When rhombohedral Bi<sub>2</sub>Sr<sub>5</sub>Te<sub>2</sub> (#146) is calculated with r²SCAN+rVV10, the D<sub>calc</sub> is 5.53 g/cm³, the formation energy with respect to competing phases is 58 meV/atom and the cohesion energy is 3.69 eV atom⁻¹.
When CuMn2AlO6 (C2/c) is calculated with r²SCAN+U, the D<sub>calc</sub> is 4.57 g/cm³ and the formation energy with respect to competing phases is 60 meV/atom.
We ran r2SCAN on needle-like SrHfSe3 (Pnma) and found that its D<sub>calc</sub> is 6.32 g/cm³, its formation energy with respect to competing phases is 33 meV/atom and its cohesion energy is 5.00 eV atom⁻¹.
We ran r²SCAN+U on rhombohedral CuNbO<sub>6</sub>W (#146) and found that its D<sub>calc</sub> is 6.70 g/cm³ and its formation energy with respect to competing phases is 44 meV/atom.
When orthorhombic ordered W<sub>0.5</sub>Mo<sub>0.5</sub>SeS (#51) is calculated with r²SCAN+rVV10, the D<sub>calc</sub> is 7.16 g/cm³, the formation energy with respect to competing phases is 12 meV/atom and the cohesion energy is 5.15 eV atom⁻¹.
When Sr5GdCuMg5O12 (P21/m) is calculated with r2SCAN, the D<sub>calc</sub> is 5.15 g/cm³, the formation energy with respect to competing phases is 127 meV/atom and the cohesion energy is 5.26 eV atom⁻¹.
We ran r2SCAN on ErHfN2 (I41/amd) and found that its D<sub>calc</sub> is 12.33 g/cm³, its formation energy with respect to competing phases is 48 meV/atom and its density of states at the Fermi level is 0.22 per eV per atom.
We ran PBEsol on Ti2PdSn (Fm-3m) and found that its D<sub>calc</sub> is 7.84 g/cm³, its formation energy with respect to competing phases is 146 meV/atom and its density of states at the Fermi level is 1.54 per eV per atom.
When orthorhombic BiCHf<sub>3</sub> (#63) is calculated with r2SCAN, the D<sub>calc</sub> is 13.35 g/cm³, the formation energy with respect to competing phases is 0 meV/atom, the cohesion energy is 6.38 eV atom⁻¹ and the density of states at the Fermi level is 0.40 per eV per atom.
When trigonal GeNb<sub>18</sub>S<sub>36</sub>Sc<sub>5</sub> (#149) is calculated with r²SCAN+rVV10, the D<sub>calc</sub> is 4.59 g/cm³, the formation energy with respect to competing phases is 0 meV/atom, the cohesion energy is 5.84 eV atom⁻¹ and the density of states at the Fermi level is 0.08 per eV per atom.
When CaSn2Cl6 (P42/mnm) is calculated with r²SCAN+rVV10, the D<sub>calc</sub> is 3.00 g/cm³, the formation energy with respect to competing phases is 63 meV/atom and the cohesion energy is 3.58 eV atom⁻¹.
We ran r2SCAN on cubic CoSbSc (#216) and found that its D<sub>calc</sub> is 6.60 g/cm³, its cohesion energy is 4.38 eV atom⁻¹ and its density of states at the Fermi level is 1.054 per eV per atom.
We ran r²SCAN+rVV10 on monoclinic In<sub>3</sub>Mo<sub>12</sub>RbS<sub>7</sub>Te<sub>5</sub> (#6) and found that its D<sub>calc</sub> is 6.27 g/cm³, its formation energy with respect to competing phases is 52 meV/atom and its cohesion energy is 4.64 eV atom⁻¹.
We ran r²SCAN+rVV10 on Li3AsSe4 (I-42m) and found that its D<sub>calc</sub> is 3.64 g/cm³, its formation energy with respect to competing phases is 35 meV/atom and its cohesion energy is 3.16 eV atom⁻¹.
When Rb2UO2Cl4·2H2O (P-1) is calculated with r²SCAN+rVV10, the D<sub>calc</sub> is 3.60 g/cm³, the formation energy with respect to competing phases is 1 meV/atom and the cohesion energy is 4.20 eV atom⁻¹.
When rhombohedral B<sub>2</sub>W (#166) (ISPIN = 1) is calculated with r2SCAN, the D<sub>calc</sub> is 12.26 g/cm³, the cohesion energy is 7.11 eV atom⁻¹ and the density of states at the Fermi level is 0.309 per eV per atom. Experiment gives B2W (hexagonal) a density of 12.75 g/cm³.